DFT results

Q: What does PET-OMAD-S (machine-learned potential) give for rutile-type SiO₂?
A: The energy per atom referenced to the C2/c structure is 58.61 meV/atom.